| crystal | symmetry | system | functional | remark | isotropic ²⁹Si hyperfine coupling a [MHz] | axial ²⁹Si hyperfine coupling b (A∥ = a + 2b) [MHz] |
|---|---|---|---|---|---|---|
| 4H-SiC | P63mc | Si on C's site next to interstitial O, 4H polytype, charge -1, spin 1/2, on the hexagonal site of C, about Cs symmetry, nucleus: Si with 1 O at 1.82 Å, 3 C at 1.89 to 1.90 Å and 1 Si at 2.24 Å, 2.24 Å from the atom with the most spin | DFT-HSE06 | this charge is never the stable one; the isotropic part lacks core polarization | -68.8 | -22.4 |